Simulation summary

When BaIr2GaSi (barium iridium gallium silicide) (P4/nmm, No. 129) is calculated with r²SCAN, the colour CIELAB (L*) is 76, the colour CIELAB (a*) is 2, the colour CIELAB (b*) is 0.00 and the colour CIELAB (C*) is 2.
When ScMg2Rh intermetallic (I4/mmm, No. 139) is calculated with r²SCAN, the nearest neighbours (Sc–Rh) is 2.69 Å, the nearest neighbours (Mg–Rh) is 2.76 Å and the nearest neighbours (Mg–Mg) is 3.16 Å.
We ran r²SCAN on YNi2Al2 intermetallic (I4/mmm, No. 139) and found that its mean Bader basin volume (Y) is 15.2 Å³, its mean Bader basin volume (Ni) is 23.6 Å³ and its mean Bader basin volume (Al) is 9.1 Å³.
When ErHg3 intermetallic (P63/mmc, No. 194) is calculated with r²SCAN, the shear modulus is 17.7 GPa, the Young's modulus is 49.1 GPa, the Poisson ratio is 0.39, the density is 14 g/cm³, the hydrostatic bulk modulus is 72.1 GPa and the universal anisotropy index is 0.73.
When BaScGa intermetallic (P4/nmm, No. 129) is calculated with r²SCAN, the mean Bader basin volume (Ba) is 33.1 Å³, the mean Bader basin volume (Sc) is 14.7 Å³ and the mean Bader basin volume (Ga) is 44.9 Å³.
When Ca2AgAu4Zn3 intermetallic (P-4m2, No. 115) is calculated with r²SCAN, the nearest neighbours (Au–Zn) is 2.50 Å, the nearest neighbours (Ag–Au) is 2.74 Å and the nearest neighbours (Ca–Au) is 3.17 Å.
When Zr5AgIn3 (P63/mcm) is calculated with r²SCAN, the field gradient Vzz (Ag) is -0.86 ×10²¹ V/m², the field gradient's asymmetry (Ag) is 0.00, the field gradient Vzz (In) is -6.54 ×10²¹ V/m², the field gradient's asymmetry (In) is 0.72, the quadrupole coupling size (In) is 122 MHz and the highest NQR line (In) is 19.5 MHz.
When ZnIn2Se2S2 (P1, No. 1) is calculated with r2SCAN+rVV10, the mean Bader charge (Zn) is 0.87 e, the mean Bader charge (In) is 1.23 e, the mean Bader charge (Se) is -0.75 e and the mean Bader charge (S) is -0.91 e.